Simulation summary

## MoNbCN(11-20) slab (space group P3m1), d_slab = 7.3 Å
r²SCAN results
electronic DOS in a window of about ±0.2 eV centered on the Fermi energy: 0.373 states/eV per atom